Computed values

At the PBEsol level, sulfur at the Σ9 (221)[1-10] symmetric tilt grain boundary in fcc silver (area per solute atom of 0.76 nm²) (remark: the same calculation in r2SCAN missed its lab check) shows a solute binding energy at the most stable site relative to a substitutional site in bulk Ag, negative if bound of -0.43 eV.